First-principles data

Calculations on Zr2ZnN in Cmcm with r²SCAN yield a spectral width of the hyperbolic region of 0.00 eV, a chroma of 3, a L* value of 78.3, a CIELAB red–green component of 3, a yellowness (b*) of 1 and a minimum plasma frequency over polarization directions of 2.35 eV. Calculations on NbGa3 in I4/mmm with r²SCAN yield a spectral width of the hyperbolic region of 0.00 eV, a chroma of 5, a L* value of 77, a CIELAB red–green component of 3, a yellowness (b*) of -4 and a minimum plasma frequency over polarization directions of 2.09 eV. With r²SCAN, we obtain for HfNb5C5 in C2/m a spectral width of the hyperbolic region of 0.00 eV, a chroma of 6, a L* value of 77, a CIELAB red–green component of -1, a yellowness (b*) of 6 and a minimum plasma frequency over polarization directions of 3.02 eV. Calculations on Ho2Hg in I4/mmm with r²SCAN yield a spectral width of the hyperbolic region of 0.00 eV, a chroma of 4, a L* value of 74, a CIELAB red–green component of 2, a yellowness (b*) of -3 and a minimum plasma frequency over polarization directions of 2.82 eV. With r²SCAN, we obtain for Ca3Pt4Al7 in C2/m a spectral width of the hyperbolic region of 0.00 eV, a chroma of 2, a L* value of 83, a CIELAB red–green component of 1, a yellowness (b*) of 2 and a minimum plasma frequency over polarization directions of 2.68 eV. Calculations on Y3Th2 in R-3m with r²SCAN yield a spectral width of the hyperbolic region of 0.00 eV, a chroma of 2, a L* value of 87, a CIELAB red–green component of -2, a yellowness (b*) of 0.0 and a minimum plasma frequency over polarization directions of 3.63 eV. Calculations on Ti3Mn2Rh in P4/mmm with r²SCAN yield a spectral width of the hyperbolic region of 0.00 eV, a chroma of 2, a L* value of 78.2, a CIELAB red–green component of 2, a yellowness (b*) of 1 and a minimum plasma frequency over polarization directions of 3.27 eV. Calculations on LaBiSb in P4/nmm with r2SCAN+rVV10 yield a spectral width of the hyperbolic region of 0.00 eV, a chroma of 4, a L* value of 78, a CIELAB red–green component of -3, a yellowness (b*) of 3 and a minimum plasma frequency over polarization directions of 4.34 eV. Calculations on Li3Cd8 in R-3m with r2SCAN+rVV10 yield a spectral width of the hyperbolic region of 0.00 eV, a chroma of 4, a L* value of 88, a CIELAB red–green component of -2, a yellowness (b*) of -3 and a minimum plasma frequency over polarization directions of 7.02 eV. With r2SCAN+rVV10, we obtain for TaW7 in P4/mmm a spectral width of the hyperbolic region of 0.00 eV, a chroma of 3, a L* value of 79, a CIELAB red–green component of 2, a yellowness (b*) of 2 and a minimum plasma frequency over polarization directions of 6.38 eV. With r²SCAN, we obtain for Ti3TaN2 in Cmcm a spectral width of the hyperbolic region of 0.00 eV, a chroma of 2, a L* value of 77, a CIELAB red–green component of 0.00, a yellowness (b*) of 2 and a minimum plasma frequency over polarization directions of 3.08 eV. With r2SCAN+rVV10, we obtain for Ti2AlSi3 in Amm2 a spectral width of the hyperbolic region of 0.00 eV, a chroma of 1, a L* value of 76, a CIELAB red–green component of 1, a yellowness (b*) of -1 and a minimum plasma frequency over polarization directions of 2.68 eV. With r2SCAN+rVV10, we obtain for Mg4Ni in I4/m a spectral width of the hyperbolic region of 0.00 eV, a chroma of 3, a L* value of 88, a CIELAB red–green component of -3, a yellowness (b*) of -2 and a minimum plasma frequency over polarization directions of 4.94 eV. Calculations on PrAgSb2 in P4/nmm with r²SCAN yield a spectral width of the hyperbolic region of 0.64 eV, a chroma of 1, a L* value of 73, a CIELAB red–green component of 1, a yellowness (b*) of 0.0 and a minimum plasma frequency over polarization directions of 1.39 eV. With r²SCAN, we obtain for Mg4Pt2GaGe in P-6m2 a spectral width of the hyperbolic region of 0.31 eV, a chroma of 6, a L* value of 78, a CIELAB red–green component of 2, a yellowness (b*) of 5 and a minimum plasma frequency over polarization directions of 1.10 eV. With r²SCAN, we obtain for TiMo3 in Immm a spectral width of the hyperbolic region of 0.00 eV, a chroma of 2, a L* value of 83, a CIELAB red–green component of 1, a yellowness (b*) of 2 and a minimum plasma frequency over polarization directions of 5.45 eV. With r²SCAN, we obtain for Y4Ni3Al in Pmm2 a spectral width of the hyperbolic region of 0.00 eV, a chroma of 3, a L* value of 80, a CIELAB red–green component of 1, a yellowness (b*) of 2 and a minimum plasma frequency over polarization directions of 1.61 eV. With r²SCAN, we obtain for LiTm2Rh3 in P-3m1 a spectral width of the hyperbolic region of 0.00 eV, a chroma of 11, a L* value of 80.6, a CIELAB red–green component of -1, a yellowness (b*) of 11 and a minimum plasma frequency over polarization directions of 4.02 eV. Calculations on Fe5Co4Ge in C2/m with r²SCAN yield a spectral width of the hyperbolic region of 0.00 eV, a chroma of 2, a L* value of 79, a CIELAB red–green component of 0.00, a yellowness (b*) of 2 and a minimum plasma frequency over polarization directions of 4.59 eV. Calculations on Dy6Ni2Sn in Immm with r²SCAN yield a spectral width of the hyperbolic region of 0.00 eV, a chroma of 3, a L* value of 77, a CIELAB red–green component of 3, a yellowness (b*) of 2 and a minimum plasma frequency over polarization directions of 1.55 eV. With r²SCAN, we obtain for CuAu-ordered InGaSb2 a spectral width of the hyperbolic region of 0.00 eV, a chroma of 2, a L* value of 70, a CIELAB red–green component of 1, a yellowness (b*) of 1 and an α_sol (flat surface) of 59 %. With r2SCAN+rVV10, we obtain for Hg5Pb in Pmmn a spectral width of the hyperbolic region of 0.00 eV, a chroma of 1, a L* value of 86, a CIELAB red–green component of 0.00, a yellowness (b*) of -1 and a minimum plasma frequency over polarization directions of 6.02 eV. Calculations on 312 MAX phase Ti3GeC2 with r²SCAN yield a spectral width of the hyperbolic region of 0.00 eV, a chroma of 3, a L* value of 76.1, a CIELAB red–green component of -1, a yellowness (b*) of 3 and a minimum plasma frequency over polarization directions of 3.82 eV. With r²SCAN, we obtain for Ta8CN7 in Fm-3m a spectral width of the hyperbolic region of 0.00 eV, a chroma of 2, a L* value of 93.6, a CIELAB red–green component of 1, a yellowness (b*) of 1 and a minimum plasma frequency over polarization directions of 7.89 eV. With r2SCAN+rVV10, we obtain for Pr5Pd2Bi in I4/mcm a spectral width of the hyperbolic region of 0.00 eV, a chroma of 6, a L* value of 71, a CIELAB red–green component of 5, a yellowness (b*) of 3 and a minimum plasma frequency over polarization directions of 1.81 eV. With r²SCAN, we obtain for Sc5Si6 in Cmmm a spectral width of the hyperbolic region of 0.00 eV, a chroma of 5, a L* value of 76, a CIELAB red–green component of 1, a yellowness (b*) of 5 and a minimum plasma frequency over polarization directions of 2.26 eV. Calculations on Ni4SiB in P21/m with r²SCAN yield a spectral width of the hyperbolic region of 0.00 eV, a chroma of 2, a L* value of 78, a CIELAB red–green component of 1, a yellowness (b*) of 1 and a minimum plasma frequency over polarization directions of 2.75 eV. With r²SCAN, we obtain for Mn2Fe3Ge in I41/amd a spectral width of the hyperbolic region of 0.00 eV, a chroma of 7, a L* value of 78.7, a CIELAB red–green component of -1, a yellowness (b*) of 7 and a minimum plasma frequency over polarization directions of 4.26 eV. Calculations on W2N in P63/mmc with r²SCAN yield a spectral width of the hyperbolic region of 0.00 eV, a chroma of 5, a L* value of 74, a CIELAB red–green component of 1, a yellowness (b*) of 5 and a minimum plasma frequency over polarization directions of 5.48 eV. Calculations on NiP in Pbca with r2SCAN+rVV10 yield a spectral width of the hyperbolic region of 0.00 eV, a chroma of 4, a L* value of 77, a CIELAB red–green component of 2, a yellowness (b*) of 3 and a minimum plasma frequency over polarization directions of 2.36 eV. Calculations on CaAl4 in I4/mmm with r²SCAN yield a spectral width of the hyperbolic region of 0.14 eV, a chroma of 7, a L* value of 82, a CIELAB red–green component of 2, a yellowness (b*) of -7 and a minimum plasma frequency over polarization directions of 3.00 eV. Calculations on CaZn in Cmcm with r²SCAN yield a spectral width of the hyperbolic region of 0.00 eV, a chroma of 6, a L* value of 88, a CIELAB red–green component of 0.00, a yellowness (b*) of 5 and a minimum plasma frequency over polarization directions of 3.72 eV.